Relaxed structures from a DFT study of the reaction O-Al(OMe)2* + H2O → O-Al(OH)(OMe)* + MeOH (co-reactant's ligand exchange; following O-H* + Al(OMe)3 → O-Al(OMe)2* + MeOH; the grafted Al is bonded to one O and two OH of the surface) on hydroxylated α-Al2O3(0001), with 15.3 bridging OH per nm²

They can include metastable forms, forms that only their symmetry keeps from distorting, and reference structures, such as a clean host or a free molecule. Many lattices were held, and may come from another functional. Learned potentials proposed many of the starting structures, and made any amorphous part.

A slab (50 Al, 1 C, 24 H and 86 O atoms), relaxed in r2SCAN+rVV10 with the first 35 atoms held:
161
Lattice="12.5758 0 0 -6.2879 10.891 0 0 0 25" pbc="T T F"
Al 0.001 0 6
Al 8.085 1.556 6
Al 3.594 3.112 6
Al -0.897 4.668 6
Al 7.187 6.224 6
Al 2.696 7.78 6
Al -1.796 9.335 6
O 11.002 0.59 6.137
O 1.299 1.069 6.137
O 3.871 1.453 6.137
O 6.511 2.146 6.137
O 9.383 2.625 6.137
O -0.621 3.009 6.137
O 2.019 3.702 6.137
O 4.892 4.181 6.137
O 7.464 4.565 6.137
O -2.472 5.258 6.137
O 0.401 5.737 6.137
O 2.972 6.121 6.137
O 5.612 6.814 6.137
O -4.091 7.293 6.137
O -1.519 7.677 6.137
O 1.121 8.369 6.137
O 3.994 8.848 6.137
O 6.565 9.233 6.137
O -3.37 9.925 6.137
O -0.498 10.404 6.137
O 2.074 10.788 6.137
Al 5.39 1.038 7.002
Al 0.899 2.594 7.002
Al 8.984 4.149 7.002
Al 4.492 5.705 7.002
Al 0.001 7.261 7.002
Al -4.49 8.817 7.002
Al 3.594 10.373 7.002
Al 2.696 0.52 7.278
Al 10.78 2.076 7.28
Al 6.287 3.63 7.278
Al 1.796 5.186 7.279
Al -2.692 6.742 7.28
Al 5.39 8.3 7.277
Al 0.898 9.854 7.278
O 4.277 0.063 8.277
O 6.789 0.556 8.273
O 9.599 0.933 8.278
O -0.217 1.624 8.279
O 2.295 2.114 8.272
O 5.106 2.486 8.272
O 7.866 3.182 8.286
O 10.379 3.672 8.278
O 0.614 4.044 8.276
O 3.377 4.736 8.275
O 5.891 5.232 8.276
O 8.696 5.598 8.283
O -1.114 6.289 8.28
O 1.398 6.781 8.273
O 4.211 7.157 8.278
O 6.968 7.847 8.282
O -3.094 8.337 8.277
O -0.282 8.709 8.274
O 2.484 9.402 8.279
O 4.992 9.895 8.279
O -4.773 10.267 8.276
Al 0.004 0.005 9.149
Al 8.087 1.55 9.15
Al 3.591 3.109 9.149
Al 7.184 6.226 9.145
Al 2.693 7.777 9.14
Al -0.895 4.666 9.155
Al -1.79 9.33 9.151
Al 5.381 1.029 9.602
Al 0.897 2.599 9.611
Al 8.977 4.153 9.611
Al 4.479 5.706 9.604
Al 0.001 7.255 9.611
Al -4.485 8.824 9.603
Al 3.593 10.374 9.61
O 6.696 2.021 10.449
O 4.714 4.079 10.435
O 1.309 8.265 10.447
O 8.365 0.123 10.461
O 11.186 0.479 10.469
O 1.111 0.965 10.462
O 3.868 1.677 10.451
O 9.191 2.523 10.465
O -0.625 3.234 10.463
O 2.204 3.59 10.455
O 7.439 4.797 10.483
O -2.291 5.148 10.465
O 0.219 5.629 10.471
O 2.968 6.353 10.456
O 5.785 6.702 10.486
O 8.299 7.187 10.456
O -1.519 7.901 10.457
O 3.817 8.738 10.473
O 6.569 9.464 10.453
O -3.182 9.814 10.463
O -0.681 10.295 10.459
Al 6.266 3.59 11.336
Al 2.7 0.521 11.386
Al 10.779 2.079 11.39
Al 1.815 5.175 11.43
Al -2.684 6.745 11.384
Al 5.411 8.316 11.363
Al 0.907 9.855 11.387
Al 12.554 0.029 11.719
Al 8.059 1.588 11.724
Al 3.563 3.139 11.718
Al -0.915 4.691 11.723
Al 7.183 6.269 11.709
Al 2.657 7.782 11.688
Al -1.81 9.361 11.72
O 5.119 2.704 12.549
O 6.941 0.447 12.594
O 9.596 1.112 12.569
O -0.431 1.541 12.628
O 2.449 1.986 12.602
O 7.638 3.144 12.59
O -2.055 3.562 12.598
H 8.408 3.742 12.601
O 0.608 4.21 12.584
O 3.186 4.658 12.57
O 8.699 5.772 12.565
O -1.324 6.213 12.623
O 1.552 6.678 12.606
H -0.562 6.821 12.644
O 4.233 7.292 12.629
O 6.775 7.788 12.603
O -2.94 8.226 12.599
H 7.522 8.413 12.633
O -0.267 8.883 12.555
O 2.292 9.304 12.609
O 5.141 9.763 12.603
H 3.029 9.939 12.632
O -4.772 10.431 12.562
O -2.215 10.88 12.619
H 4.819 0.615 12.654
H 0.32 2.162 12.663
O 6.011 5.218 12.721
H 2.851 1.725 13.435
H -1.678 3.292 13.44
H 6.488 4.747 13.428
H -2.557 7.946 13.435
H 5.554 9.485 13.426
H 7.283 0.194 13.456
H 9.774 1.348 13.48
H 5.195 3.068 13.461
H 0.795 4.494 13.48
H 8.875 6.022 13.472
H 1.899 6.548 13.507
H 4.161 7.807 13.451
H -0.078 9.089 13.471
H -4.6 10.698 13.466
Al 4.307 5.511 13.586
O 4.986 4.261 14.718
O 3.429 6.508 14.787
H 3.226 3.584 15.607
H 3.392 6.19 15.69
C 4.295 3.758 15.824
H 4.727 2.8 16.143
H 4.348 4.435 16.692

A slab (50 Al, 1 C, 24 H and 86 O atoms), relaxed in r2SCAN+rVV10 with the first 35 atoms held:
161
Lattice="12.5758 0 0 -6.2879 10.891 0 0 0 25" pbc="T T F"
Al 0.001 0 6
Al 8.085 1.556 6
Al 3.594 3.112 6
Al -0.897 4.668 6
Al 7.187 6.224 6
Al 2.696 7.78 6
Al -1.796 9.335 6
O 11.002 0.59 6.137
O 1.299 1.069 6.137
O 3.871 1.453 6.137
O 6.511 2.146 6.137
O 9.383 2.625 6.137
O -0.621 3.009 6.137
O 2.019 3.702 6.137
O 4.892 4.181 6.137
O 7.464 4.565 6.137
O -2.472 5.258 6.137
O 0.401 5.737 6.137
O 2.972 6.121 6.137
O 5.612 6.814 6.137
O -4.091 7.293 6.137
O -1.519 7.677 6.137
O 1.121 8.369 6.137
O 3.994 8.848 6.137
O 6.565 9.233 6.137
O -3.37 9.925 6.137
O -0.498 10.404 6.137
O 2.074 10.788 6.137
Al 5.39 1.038 7.002
Al 0.899 2.594 7.002
Al 8.984 4.149 7.002
Al 4.492 5.705 7.002
Al 0.001 7.261 7.002
Al -4.49 8.817 7.002
Al 3.594 10.373 7.002
Al 2.696 0.52 7.278
Al 10.78 2.076 7.281
Al 6.287 3.63 7.278
Al 1.796 5.185 7.279
Al -2.692 6.742 7.279
Al 5.39 8.3 7.277
Al 0.897 9.854 7.279
O 4.277 0.064 8.278
O 6.789 0.557 8.274
O 9.599 0.932 8.279
O -0.217 1.623 8.279
O 2.296 2.114 8.273
O 5.106 2.486 8.272
O 7.867 3.181 8.283
O 10.379 3.672 8.278
O 0.613 4.043 8.275
O 3.377 4.737 8.276
O 5.889 5.232 8.274
O 8.698 5.599 8.278
O -1.114 6.289 8.279
O 1.398 6.78 8.274
O 4.21 7.158 8.278
O 6.969 7.847 8.28
O -3.093 8.338 8.276
O -0.282 8.71 8.273
O 2.486 9.402 8.282
O 4.992 9.894 8.282
O -4.772 10.267 8.275
Al 0.005 0.005 9.147
Al 7.187 6.224 9.139
Al 2.693 7.775 9.14
Al 8.085 1.552 9.152
Al 3.591 3.109 9.152
Al -0.896 4.666 9.155
Al -1.789 9.332 9.151
Al 5.382 1.034 9.605
Al 0.897 2.6 9.612
Al 8.978 4.152 9.61
Al 4.48 5.702 9.603
Al -0.001 7.255 9.611
Al -4.481 8.823 9.6
Al 3.591 10.374 9.612
O 4.712 4.073 10.437
O 1.309 8.27 10.443
O 8.362 0.122 10.464
O 11.185 0.475 10.471
O 1.11 0.965 10.461
O 3.87 1.678 10.458
O 6.692 2.028 10.457
O 9.191 2.521 10.463
O -0.626 3.232 10.462
O 2.203 3.591 10.454
O 7.444 4.797 10.469
O -2.292 5.147 10.464
O 0.215 5.626 10.464
O 2.975 6.356 10.461
O 5.783 6.707 10.475
O 8.298 7.187 10.454
O -1.52 7.902 10.457
O 3.818 8.738 10.487
O 6.573 9.465 10.45
O -3.183 9.814 10.463
O -0.683 10.297 10.459
Al 5.424 8.317 11.345
Al 2.7 0.52 11.388
Al 10.777 2.078 11.391
Al 6.265 3.61 11.356
Al 1.807 5.175 11.43
Al -2.685 6.742 11.387
Al 0.9 9.856 11.386
Al 12.555 0.033 11.718
Al 8.056 1.59 11.724
Al 3.561 3.141 11.722
Al -0.917 4.689 11.724
Al 7.179 6.259 11.698
Al 2.643 7.779 11.689
Al -1.814 9.358 11.72
O 6.938 0.447 12.595
O 9.595 1.104 12.568
O -0.433 1.541 12.627
O 2.442 1.987 12.596
O 5.111 2.702 12.575
O 7.638 3.137 12.594
O 10.518 3.558 12.597
H 8.4 3.743 12.619
O 0.604 4.209 12.586
O 3.183 4.655 12.568
O 5.984 5.195 12.638
O 8.692 5.768 12.562
O -1.326 6.212 12.62
O 1.537 6.674 12.586
H -0.556 6.808 12.645
O 6.771 7.776 12.601
O -2.945 8.223 12.598
H 7.529 8.389 12.635
O -0.27 8.884 12.554
O 2.292 9.303 12.617
O 5.155 9.751 12.616
H 3.017 9.953 12.628
O -4.775 10.43 12.564
O -2.22 10.876 12.621
H 4.815 0.609 12.659
H 0.315 2.165 12.667
O 4.23 7.304 12.683
H 2.825 1.743 13.444
H -1.681 3.296 13.442
H 6.413 4.819 13.43
H -2.568 7.94 13.436
H 4.202 7.951 13.403
H 5.631 9.477 13.408
H 7.277 0.197 13.458
H 9.769 1.353 13.476
H 5.234 3.022 13.483
H 0.804 4.498 13.48
H 8.851 5.996 13.478
H 1.888 6.52 13.498
H -0.087 9.088 13.471
H -4.598 10.704 13.465
Al 4.234 5.56 13.598
O 5.138 4.595 14.803
O 3.03 6.273 14.754
H 3.211 8.326 15.096
C 3.262 7.347 15.616
H 4.721 4.539 15.665
H 4.246 7.285 16.111
H 2.503 7.385 16.408
